DFT results

RbV₃O₆ (#12) was studied in r²SCAN+U, where its density equals 3.67 g/cm3.

NdH(BH₄)₂ (#8) was studied in DFT-r2SCAN, where its density equals 2.31 g/cm3 and its E_compound − E_competing phases equals 41 meV/atom.

Within r²SCAN+rVV10, lead zinc tungstate (#8) is found to have a density of 9.33 g/cm3 and a cohesive energy of 5.16 eV per atom.

Within DFT-PBE, TiMo4B15 (P-62m) is found to have a density of 5.98 g/cm3, an E_compound − E_competing phases of 330 meV/atom, a cohesive energy of 6.31 eV per atom and an electronic density of states at the Fermi level N(EF) of 0.33 per eV per atom.

Within DFT-r2SCAN, MnPtGe (P63/mmc) is found to have a density of 11.48 g/cm3, an E_compound − E_competing phases of 65 meV/atom, a cohesive energy of 4.70 eV per atom and an electronic density of states at the Fermi level N(EF) of 0.38 per eV per atom.

MnS₂O₇ (#5) was studied in r²SCAN+U, where its density equals 2.95 g/cm3 and its E_compound − E_competing phases equals -43 meV/atom.

Within DFT-r2SCAN, LaFeNi₃Cu (#187) is found to have a density of 8.20 g/cm3, an E_compound − E_competing phases of 53 meV/atom, a cohesive energy of 4.56 eV per atom and an electronic density of states at the Fermi level N(EF) of 0.62 per eV per atom.

Within DFT-r2SCAN, MgNiAl₄S₈ (#160) is found to have a density of 2.92 g/cm3 and a cohesive energy of 4.37 eV per atom.

Sc₂NiSi₂ (#127) was studied in DFT-PBE, where its density equals 4.23 g/cm3, its E_compound − E_competing phases equals 68 meV/atom, its cohesive energy equals 5.23 eV per atom and its electronic density of states at the Fermi level N(EF) equals 0.49 per eV per atom.

Tl4Cr8O25 (Cm) was studied in r²SCAN+U, where its density equals 4.63 g/cm3 and its E_compound − E_competing phases equals 36 meV/atom.

Within r²SCAN+U, V₂O₃F (#63) is found to have a density of 4.32 g/cm3 and an E_compound − E_competing phases of -1 meV/atom. As measured, V2O3F (rutile, P42/mnm) has a density of 4.57 g/cm³ (X-ray density, X-ray cell).

Within DFT-r2SCAN, K₃MnN₃ (#12) is found to have a density of 2.88 g/cm3 and a cohesive energy of 3.19 eV per atom.

CaMnSi₂O₆ (#5) was studied in DFT-r2SCAN, where its density equals 3.42 g/cm3, its E_compound − E_competing phases equals 34 meV/atom and its cohesive energy equals 6.08 eV per atom. In experiments on CaMnSi2O6 (johannsenite, C2/c), the density is 3.522 g/cm³ (from X-ray cell).

Dy2SiTe (C2/m) was studied in DFT-PBEsol, where its density equals 7.68 g/cm3 and its electronic density of states at the Fermi level N(EF) equals 0.20 per eV per atom.

Within r²SCAN+rVV10, Mn₂F₅ (#15) is found to have a density of 3.75 g/cm3, an E_compound − E_competing phases of -7 meV/atom and a cohesive energy of 4.51 eV per atom. When Mn2F5 (phase not stated) is measured, the density is 3.93 g/cm³ (powder, X-ray density from the cell, X-ray diffraction).

Within DFT-PBE, TbPtSn (#189) is found to have a density of 11.83 g/cm3, an E_compound − E_competing phases of -134 meV/atom and an electronic density of states at the Fermi level N(EF) of 0.33 per eV per atom.